{"compound": "a bilayer of SnSSe (S-Sn-Se from the bottom) on ZrSe2 in AbC BcA stacking", "system": "sites lettered from the bottom, anions in capitals, strained to a common lattice", "method": "rev-vdW-DF2 with spin-orbit coupling", "remark": "not checked against measurements; rough, as the gap is nearly or fully closed", "valence band maximum relative to the vacuum above (at Γ) [eV]": -5.424, "share of the valence band maximum on layer 1 from the bottom [%]": 100, "share of the valence band maximum on layer 2 from the bottom [%]": 0.00, "conduction band minimum relative to the vacuum above (at M) [eV]": -5.401, "share of the conduction band minimum on layer 1 from the bottom [%]": 28, "share of the conduction band minimum on layer 2 from the bottom [%]": 72}